B11 TiAg in P4/nmm, +3.6% shear strain between [100] and [001]
functional: hybrid DFT (HSE06)
N(E) within ~0.2 eV of EF: 0.308 states/eV per atom
⟨vF⟩: 4.215 10⁵ m/s
E_strained − E_unstrained: 4.106 meV per atom
shear component of the stress tensor: 2.054 GPa

V4WC4 in I4/m
functional: PET-OMAD-S (machine-learned potential)
Voigt–Reuss–Hill shear modulus: 130.3 GPa
modulus of elasticity (Hill average): 334.9 GPa
C11: 462.4 GPa
C12: 149.0 GPa
C13: 143.8 GPa
C33: 545.6 GPa

Ta3W in #123
functional: DFT (LDA)
V/N: 17 Å³ per atom

Ca8N4Se in F-43m
functional: r2SCAN+D3(BJ)-ATM
formation energy from the elements: -1.1 eV/atom

Br2CdCl2K2 in #12, (001) biaxial strain, ε = -0.75%
functional: DFT (PBEsol)
E_strained − E_unstrained: 0.241 meV per atom
average of the two in-plane principal stresses (tension taken as positive): -0.174 GPa

chalcopyrite zinc silicon arsenide, at 6 GPa
functional: DFT (PBEsol)
volumetric change: -6.591 %

Ag3Cu3Pt2 in #69
functional: r2SCAN+D3(BJ)-ATM+SOC
remark: doubtful: the cell and its end members may not have kept one structure
mixing enthalpy with respect to Pm-3m PtCu3 and Pm-3m PtAg3: 89.92 meV per atom

BaHInSn in #156
functional: vdW-DF-C09
formation energy from the elements: -0.6 eV/atom

hcp Cd in P63/mmc, -1.5% uniaxial strain along [11-20]
functional: rSCAN
N(E) within ~0.2 eV of EF: 0.268 states/eV per atom
uniaxial tensile stress (negative in compression): -0.440 GPa

Al7Ru in #2
functional: PET-OMAD-S (machine-learned potential)
formation energy from the elements: -0.2 eV/atom

ordered GaAs0.4Sb0.6 in #160
functional: WC
N(E) within ~0.2 eV of EF: 0.034 states/eV per atom

ScBiO3 in Cc, -3% biaxial strain in the (001) plane
functional: hybrid DFT (HSE06)
calculated direct gap Eg,dir: 4.044 eV
E_strained − E_unstrained: 13.45 meV per atom
average of the two in-plane principal stresses (tension taken as positive): -5.449 GPa